Computed values

Task: estimate the DFT-PBEsol result for the HfTiNi2 (010) surface in P2_1/m, No. 11 (9.9 Å thick film).
Answer: electronic density of states near the Fermi level (within about 0.2 eV) 0.902 states/eV per atom

Q: What does DFT-HSE06 give for the Hg_In defect in Ag5In in R3m, No. 160 (on 1 of 4 sublattice sites) (remark: doubtful: it includes the strain energy of another functional's geometry)?
A: The substitution energy is -0.02 eV.

Q: What does HSE06+D3 give for a sheet of GeSSe in Pmm2 (1 layer)?
A: The mean NN distance is 2.282 Å, the out-of-plane distance between the outermost atoms is 2.909 Å, the cell length a is 3.513 Å and the b-axis length is 3.623 Å.

Task: estimate the SevenNet-0 (machine-learned potential) result for the Re_Al defect in CsCl-type ruthenium monoaluminide (on 1 of 16 sublattice sites).
Answer: substitution energy 1.10 eV

Task: estimate the HSEsol result for the Cd2P3I (010) surface in C2/c, No. 15 (4.6 Å thick film).
Answer: ionization potential 4.70 eV

Q: What does DFT-HSE06 give for the Ti_V (q = 0) defect (site 2 of 2) in V2Ti2MoC5 in R3m, No. 160 (40-atom host supercell) (remark: doubtful: the cells may differ in a second way, such as a distortion that only some of them made, so their differences needn't come from the stated change)?
A: The electronic density of states near the Fermi level (within about 0.4 eV) is 0.258 states/eV per atom.

Task: estimate the DFT-r2SCAN result for the V_Cu (q = 0) defect (next to 3 Ag and 9 Cu) in Ag2Cu7 in C2/m, No. 12 (27-atom supercell, Ag-rich conditions).
Answer: formation enthalpy 1.10 eV

Q: What does PET-OMat-S (machine-learned potential) give for Ca2PdAgP2 in Amm2?
A: The mean atomic volume is 20.7 Å³/atom.

Q: What does HSE03 give for the CrMo3C2N2 (11-20) surface in P3m1, No. 156 (4.2 Å thick film)?
A: The theoretical electronic band gap is 0.00 eV.

Task: estimate the DFT-PBEsol result for the Si_As defect in Ba2As in Pnma, No. 62 (on 1 of 8 sublattice sites).
Answer: electronic density of states near the Fermi level (within about 0.4 eV) 0.839 states/eV per atom

Task: estimate the DFT-HSE06 result for the SrGeOSe2 (100) surface in P2_12_12_1, No. 19 (7.0 Å thick film).
Answer: ionization potential 6.06 eV

Task: estimate the DFT-r2SCAN result for In2GaPBi2 in F222, No. 22.
Answer: mean atomic volume 31.8 Å³/atom

Task: estimate the DFT-HSE06 result for the V_Ba (q = 0) defect in BaClBr in Pnma, No. 62 (24-atom host supercell).
Answer: mean outward NN displacement Δr around the defect -0.032 Å and max. displacement of host atoms 2.437 Å

Task: estimate the DFT-PBEsol result for Li3Lu3Se5S in Cm.
Answer: longitudinal sound velocity vl (polycrystalline) 3.745 km/s, transverse wave speed cT in a polycrystalline solid 2.217 km/s and Debye temperature from elastic wave velocities 265.4 K

Task: estimate the DFT (LDA) result for a nanosheet of Co2NiTe6 in P-31m, No. 162 (1L).
Answer: cleavage energy 0.66 J m-2

Q: What does DFT-r2SCAN give for Pd2Ge2SeS in P2_1, No. 4?
A: The avg. distance from S to its 4 NNs is 2.477 Å and the avg. distance from Se to its 4 NNs is 2.522 Å.

Q: What does DFT-r2SCAN give for the Hf_Sn (q = 0) defect (site 1 of 2) in a sheet of HfNbSn2S8 (36-atom host supercell)?
A: The WF is 5.73 eV.

Q: What does HISS give for the Y5CuGa4 (101) surface in P4/mmm, No. 123 (10.2 Å thick film)?
A: The WF is 3.72 eV.

Task: estimate the vdW-DF-cx result for the KNa2P (110) surface in Fm-3m, No. 225 (12.7 Å thick film) (remark: doubtful: it includes the strain energy of another functional's geometry).
Answer: surface energy σ 0.52 J m-2

Task: estimate the DFT-HSE06 result for the Si_As defect in MgNi2AsO6 in R3, No. 146 (on 1 of 4 sublattice sites) (remark: doubtful: the cells may differ in a second way, such as a distortion that only some of them made, so their differences needn't come from the stated change).
Answer: electronic density of states near the Fermi level (within about 0.4 eV) 0.000 states/eV per atom

Q: What does DFT-HSE06 give for the V_Ti (q = 0) defect (next to 1 C and 3 N) in Ti8C2N3 in C2/m, No. 12 (26-atom host supercell)?
A: The electronic density of states near the Fermi level (within about 0.4 eV) is 0.320 states/eV per atom.

Task: estimate the DFT-PBEsol result for a nanosheet of LiAlP2S6.
Answer: ionization potential 6.50 eV

Task: estimate the PET-OMat-S (machine-learned potential) result for Fe3Al5 in P4/mmm, No. 123 (remark: without LO-TO splitting).
Answer: ω_max(Γ) 433 cm^-1

Task: estimate the DFT-PBEsol result for the Ti2GeN (11-20) surface in R-3m, No. 166 (6.0 Å thick film).
Answer: surface energy σ 2.04 J m-2

Q: What does DFT-HSE06 give for the P_i (q = 0) defect in InGaAl2P4 in I-4, No. 82 (32-atom host supercell)?
A: The theoretical width of the largest electronic gap close to EF is 0.659 eV and the theoretical electronic gap between occupied and empty levels is 0.000 eV.

Q: What does OFR2 give for La2SbO2 in I4/mmm, No. 139?
A: The electronic density of states near the Fermi level (within about 0.2 eV) is 0.180 states/eV per atom.

Q: What does DFT-PBEsol give for the S_As defect (site 2 of 5) in In4Al3P2As5 in P1, No. 1 (on 1 of 10 sublattice sites) (remark: doubtful)?
A: The substitution energy is -0.06 eV.

Task: estimate the DFT-r2SCAN result for the Ag_Zn defect (site 1 of 2) in Sr2Zn2As3 in C2/m, No. 12 (on 1 of 12 sublattice sites).
Answer: cell length a 16.35 Å, b-axis length 4.262 Å, unit-cell parameter c 12.04 Å, average of the 4 shortest interatomic distances from the doping site 2.700 Å and relative change in mean atomic volume 0.544 %

Task: estimate the BEEF-vdW result for SrPd3Cu2 in P6/mmm, No. 191.
Answer: electronic density of states near the Fermi level (within about 0.4 eV) 0.465 states/eV per atom

Task: estimate the DFT-PBEsol result for the (100) surface of InGaWO6 in P-421m (4.7 Å film).
Answer: theoretical direct band gap 2.158 eV

Q: What does PET-OMat-S (machine-learned potential) give for the Ti_Nb defect in Nb4NiAs in P4/mcc, No. 124 (on 1 of 16 sublattice sites)?
A: The substitution energy is -0.35 eV.

Q: What does DFT-HSE06 give for the (010) surface of V4Ni2P3 in Amm2 (10.5 Å film) (remark: doubtful: it includes the strain energy of another functional's geometry)?
A: The surface energy σ is 2.18 J m-2.